DFT results

formula & space group & system & observed & functional & calculated electronic band gap [eV] \\
\hline
gamma-InSe & R3m & -2.4% uniaxial strain along [11-20] & unstrained InSe (γ, R3m): band gap 1.25 eV (single crystal, 298 K, PL peak energy, exfoliated multilayer flake about 20 nm thick, photoluminescence) & HSE06+D3(BJ) & 1.32 \\
Rb2Cu2SSe & Amm2 & on the lattice of Cs2Cu2SSe & - & r2SCAN+D3(BJ)-ATM & 1.74 \\
BeZnSi2Sb4 & I-4 & - & - & LC-ωPBE & 5.08 \\
CsClF6 & R-3m & +2% uniaxial strain along [11-20] & - & HISS & 5.19 \\